- amorphous InGaZnO_x (In/Ga/Zn molar ratio 1/3/2), In atom (bonded to 5 O; 3.67 Å from the defect) at an O vacancy holding two H (charge 0; as two H on metals; the missing O was bonded to 2 Ga and 1 Zn; nearest metals Ga at 1.7 Å, Zn at 2.0 Å, Ga at 2.0 Å, Ga at 3.1 Å and In at 3.4 Å): r²SCAN (remark: not checked against measurements; a learned potential made the glass; with the core hole its sign may differ) initial-state contribution to the In 1s binding energy shift from the average over In atoms in the defect-free film -0.04 eV, In 1s BE shift (initial state only, same atom, defective minus pristine) -0.13 eV
- low-density a-InGaZnO4 (ρ = 5.24 g/cm³), In atom (bonded to 5 O; 2.66 Å from the defect) at interstitial H (charge +1; as a hydroxyl; nearest metals Zn at 2.4 Å, In at 2.5 Å, In at 2.7 Å, In at 2.7 Å and Zn at 3.6 Å): r²SCAN (remark: not checked against measurements; a learned potential made the glass; without the cell's charged background, about 0.2 eV higher per unit of positive charge; with the core hole its sign may differ) initial-state contribution to the In 1s binding energy shift from the average over In atoms in the defect-free film -0.08 eV, In 1s BE shift (initial state only, same atom, defective minus pristine) 0.13 eV
- amorphous In-Zn-O with In:Zn = 1:5, In atom (with a share of the trapped electrons; neighbours O at 2.13, 2.14, 2.14 and 2.21 Å; nearest metal Zn at 2.66 Å; 2.18 Å from the defect) at an O vacancy (charge 0; the missing O was bonded to 1 In and 3 Zn; nearest metals Zn at 1.6 Å, Zn at 1.7 Å, In at 2.2 Å, Zn at 2.6 Å and Zn at 3.1 Å): r²SCAN (remark: not checked against measurements; a learned potential made the glass; with the core hole its sign may differ) initial-state contribution to the In 1s binding energy shift from the average over In atoms in the defect-free film 0.23 eV, In 1s BE shift (initial state only, same atom, defective minus pristine) 0.10 eV
- amorphous In-Zn oxide (In:Zn = 2:1), In atom (bonded to 5 O and 1 H; to 5 O without the defect; 1.99 Å from the defect) at an O vacancy holding one H (charge -1; as H on metal; the missing O was bonded to 3 In and 1 Zn; nearest metals In at 1.8 Å, In at 2.0 Å, Zn at 2.1 Å, In at 3.2 Å and In at 3.4 Å): r²SCAN (remark: not checked against measurements; a learned potential made the glass; it may ionize in a larger cell; metals trap two of the electrons, and in HSE06 such forms are almost never as stable as charge +1; includes a lasting rearrangement of the glass; without the cell's charged background, about 0.2 eV higher per unit of positive charge; with the core hole its sign may differ) initial-state contribution to the In 1s binding energy shift from the average over In atoms in the defect-free film 0.01 eV, In 1s BE shift (initial state only, same atom, defective minus pristine) 0.09 eV
- amorphous InGaZnO_x (In/Ga/Zn molar ratio 3/1/2), In atom (bonded to 5 O; 3.97 Å from the defect) at an O vacancy holding two H (charge +2; as one H on metal and a hydroxyl; the missing O was bonded to 2 In, 1 Ga and 1 Zn; nearest metals In at 2.0 Å, In at 2.2 Å, Ga at 2.2 Å, Zn at 2.9 Å and Ga at 3.4 Å): r²SCAN (remark: not checked against measurements; a learned potential made the glass; without the cell's charged background, about 0.2 eV higher per unit of positive charge; with the core hole its sign may differ) initial-state contribution to the In 1s binding energy shift from the average over In atoms in the defect-free film 0.06 eV, In 1s BE shift (initial state only, same atom, defective minus pristine) 0.15 eV
- amorphous In-Zn-O with In:Zn = 1:1, In atom (bonded to 6 O; 3.50 Å from the defect) at an O vacancy (charge +2; the missing O was bonded to 3 In and 1 Zn; nearest metals In at 2.1 Å, Zn at 2.5 Å, In at 2.6 Å, In at 2.6 Å and In at 3.5 Å): r²SCAN (remark: not checked against measurements; a learned potential made the glass; includes a lasting rearrangement of the glass; without the cell's charged background, about 0.2 eV higher per unit of positive charge; with the core hole its sign may differ) initial-state contribution to the In 1s binding energy shift from the average over In atoms in the defect-free film -0.53 eV, In 1s BE shift (initial state only, same atom, defective minus pristine) -0.43 eV
- amorphous InGaZnO_x (In/Ga/Zn molar ratio 2/1/1), In atom (bonded to 5 O; to 6 O without the defect; 2.24 Å from the defect) at an O vacancy (charge 0; the missing O was bonded to 2 In and 1 Ga; nearest metals Ga at 1.6 Å, In at 1.7 Å, In at 2.2 Å, Zn at 3.8 Å and In at 3.9 Å): r²SCAN (remark: not checked against measurements; a learned potential made the glass; with the core hole its sign may differ) initial-state contribution to the In 1s binding energy shift from the average over In atoms in the defect-free film 0.60 eV, In 1s BE shift (initial state only, same atom, defective minus pristine) 0.50 eV
- amorphous-phase In2O3, In atom (bonded to 5 O; 3.55 Å from the defect) at interstitial H (charge -1; as a hydroxyl; nearest metals In at 2.6 Å, In at 2.7 Å, In at 2.8 Å, In at 2.9 Å and In at 2.9 Å): r²SCAN (remark: not checked against measurements; a learned potential made the glass; it may ionize in a larger cell; metals trap two of the electrons, and in HSE06 such forms are almost never as stable as charge +1; includes a lasting rearrangement of the glass; without the cell's charged background, about 0.2 eV higher per unit of positive charge; with the core hole its sign may differ) initial-state contribution to the In 1s binding energy shift from the average over In atoms in the defect-free film 0.15 eV, In 1s BE shift (initial state only, same atom, defective minus pristine) -0.10 eV
- amorphous In-Ga oxide (In:Ga = 3:1), In atom (bonded to 6 O and 1 H; to 6 O without the defect; 1.91 Å from the defect) at interstitial H (charge -1; as H on metal; nearest metals In at 1.8 Å, In at 1.9 Å, Ga at 2.8 Å, Ga at 3.0 Å and Ga at 3.7 Å): r²SCAN (remark: not checked against measurements; a learned potential made the glass; usually not the lowest form at this charge; without the cell's charged background, about 0.2 eV higher per unit of positive charge; with the core hole its sign may differ) initial-state contribution to the In 1s binding energy shift from the average over In atoms in the defect-free film -0.03 eV, In 1s BE shift (initial state only, same atom, defective minus pristine) 0.18 eV
- amorphous InGaZnO_x (In/Ga/Zn molar ratio 4/2/3), In atom (with a share of the trapped electrons; neighbours O at 2.13, 2.31, 2.35 and 2.35 Å; nearest metal Zn at 2.99 Å; 1.78 Å from the defect) at an O vacancy (charge 0; the missing O was bonded to 3 In and 1 Zn; nearest metals In at 1.8 Å, Zn at 1.8 Å, In at 2.5 Å, In at 3.1 Å and Zn at 3.6 Å): r²SCAN (remark: not checked against measurements; a learned potential made the glass; with the core hole its sign may differ) initial-state contribution to the In 1s binding energy shift from the average over In atoms in the defect-free film 0.54 eV, In 1s BE shift (initial state only, same atom, defective minus pristine) 0.20 eV
- amorphous InGaZnO_x (In/Ga/Zn molar ratio 2/1/2), In atom (bonded to 5 O; 2.95 Å from the defect) at an O vacancy holding one H (charge -1; as H on metal; the missing O was bonded to 3 In; nearest metals In at 2.1 Å, In at 2.1 Å, In at 2.2 Å, Ga at 3.3 Å and In at 3.3 Å): r²SCAN (remark: not checked against measurements; a learned potential made the glass; metals trap two of the electrons, and in HSE06 such forms are almost never as stable as charge +1; without the cell's charged background, about 0.2 eV higher per unit of positive charge; with the core hole its sign may differ) initial-state contribution to the In 1s binding energy shift from the average over In atoms in the defect-free film -0.14 eV, In 1s BE shift (initial state only, same atom, defective minus pristine) -0.12 eV
- amorphous InGaZnO_x (In/Ga/Zn molar ratio 10/1/1), In atom (bonded to 4 O and 1 H; to 5 O without the defect; 1.95 Å from the defect) at interstitial H (charge -1; as H on metal; nearest metals In at 1.9 Å, In at 1.9 Å, In at 2.4 Å, Zn at 2.7 Å and In at 3.0 Å): r²SCAN (remark: not checked against measurements; a learned potential made the glass; usually not the lowest form at this charge; without the cell's charged background, about 0.2 eV higher per unit of positive charge; with the core hole its sign may differ) initial-state contribution to the In 1s binding energy shift from the average over In atoms in the defect-free film 0.40 eV, In 1s BE shift (initial state only, same atom, defective minus pristine) 0.38 eV
- amorphous InGaZnO_x (In/Ga/Zn molar ratio 5/1/3), In atom (neighbours O at 2.11, 2.14, 2.15, 2.17 and 2.18 Å; nearest metal Ga at 3.17 Å; 2.36 Å from the defect) at an O vacancy (charge +2; the missing O was bonded to 4 In; nearest metals In at 2.1 Å, In at 2.4 Å, In at 2.5 Å, In at 2.6 Å and Zn at 3.7 Å): r²SCAN (remark: not checked against measurements; a learned potential made the glass; without the cell's charged background, about 0.2 eV higher per unit of positive charge; with the core hole its sign may differ) initial-state contribution to the In 1s binding energy shift from the average over In atoms in the defect-free film 0.40 eV, In 1s BE shift (initial state only, same atom, defective minus pristine) 0.61 eV
- amorphous InGaZnO_x (In/Ga/Zn molar ratio 1/1/4), In atom (neighbours O at 2.09, 2.12, 2.17, 2.19, 2.35 and 2.46 Å; nearest metal Zn at 2.97 Å; 3.96 Å from the defect) at interstitial H (charge +1; as a hydroxyl; nearest metals Zn at 2.4 Å, Ga at 2.5 Å, Zn at 2.7 Å, Zn at 2.7 Å and Zn at 2.7 Å): r²SCAN (remark: not checked against measurements; a learned potential made the glass; includes a lasting rearrangement of the glass; without the cell's charged background, about 0.2 eV higher per unit of positive charge; with the core hole its sign may differ) initial-state contribution to the In 1s binding energy shift from the average over In atoms in the defect-free film 0.17 eV, In 1s BE shift (initial state only, same atom, defective minus pristine) 0.33 eV
- amorphous InGaZnO_x (In/Ga/Zn molar ratio 4/1/1), In atom (bonded to 6 O and 1 H; to 6 O without the defect; 2.16 Å from the defect) at interstitial H (charge -1; as H on metal; nearest metals In at 1.9 Å, In at 2.2 Å, In at 2.5 Å, In at 2.6 Å and Zn at 3.2 Å): r²SCAN (remark: not checked against measurements; a learned potential made the glass; usually not the lowest form at this charge; includes a lasting rearrangement of the glass; without the cell's charged background, about 0.2 eV higher per unit of positive charge; with the core hole its sign may differ) initial-state contribution to the In 1s binding energy shift from the average over In atoms in the defect-free film 0.18 eV, In 1s BE shift (initial state only, same atom, defective minus pristine) 0.31 eV
- amorphous In-Ga-O with In:Ga = 1:1, In atom (bonded to 5 O; to 6 O without the defect; 2.60 Å from the defect) at interstitial H (charge +1; as a hydroxyl; nearest metals Ga at 2.4 Å, In at 2.6 Å, In at 2.6 Å, In at 2.9 Å and In at 3.2 Å): r²SCAN (remark: not checked against measurements; a learned potential made the glass; without the cell's charged background, about 0.2 eV higher per unit of positive charge; with the core hole its sign may differ) initial-state contribution to the In 1s binding energy shift from the average over In atoms in the defect-free film 0.08 eV, In 1s BE shift (initial state only, same atom, defective minus pristine) 0.50 eV